Calculated properties

According to r2SCAN, B2 TmIr has an average Bader volume of Tm of 13.4 Å3 and an average Bader volume of Ir of 24.3 Å3.
According to r²SCAN+U, monoclinic SrAg2CrF8 (P2/m, No. 10) has an average Bader volume of Ag of 17.5 Å3, an average Bader volume of Sr of 16.9 Å3, an average Bader volume of Cr of 7.5 Å3 and an average Bader volume of F of 13.6 Å3.
According to r2SCAN, trigonal Ba2CaH6 (P-3m1, No. 164) has an average Bader volume of Ba of 26.9 Å3, an average Bader volume of Ca of 14.0 Å3 and an average Bader volume of H of 12.9 Å3.
At the r2SCAN level, rhombohedral SrMgAu4Al2 (R-3m, No. 166) shows an average Bader volume of Sr of 19.4 Å3, an average Bader volume of Mg of 5.1 Å3, an average Bader volume of Au of 29.0 Å3 and an average Bader volume of Al of 10.0 Å3.
According to r²SCAN+rVV10, AlOF (Pmmn) has an average Bader volume of Al of 3.1 Å3, an average Bader volume of O of 12.4 Å3 and an average Bader volume of F of 13.6 Å3.
At the r2SCAN level, orthorhombic Y2Al3Ge (Pmm2, No. 25) shows an average Bader volume of Y of 17.1 Å3, an average Bader volume of Al of 18.1 Å3 and an average Bader volume of Ge of 32.3 Å3.
According to r2SCAN, tetragonal Y2Au4Zn3Al (P-4m2, No. 115) has an average Bader volume of Y of 16.6 Å3, an average Bader volume of Au of 26.9 Å3, an average Bader volume of Zn of 14.6 Å3 and an average Bader volume of Al of 9.0 Å3.
At the r²SCAN+rVV10 level, rhombohedral LaCu3Te3 (R-3, No. 148) shows an average Bader volume of La of 22.6 Å3, an average Bader volume of Cu of 15.8 Å3 and an average Bader volume of Te of 34.8 Å3.
At the r2SCAN level, LaSeS (P21/c) shows an average Bader volume of La of 20.6 Å3, an average Bader volume of Se of 25.0 Å3 and an average Bader volume of S of 28.3 Å3.
At the r²SCAN+rVV10 level, CsCuIF (P3m1) shows an average Bader volume of Cs of 37.1 Å3, an average Bader volume of Cu of 16.8 Å3, an average Bader volume of I of 43.2 Å3 and an average Bader volume of F of 15.9 Å3.
At the r2SCAN level, rhombohedral Ca3NiPt8 (R-3m, No. 166) shows an average Bader volume of Ca of 12.7 Å3, an average Bader volume of Ni of 13.2 Å3 and an average Bader volume of Pt of 20.4 Å3.
At the r2SCAN level, YRh4Ga2 (Pnma) shows an average Bader volume of Y of 13.5 Å3, an average Bader volume of Rh of 17.9 Å3 and an average Bader volume of Ga of 11.9 Å3.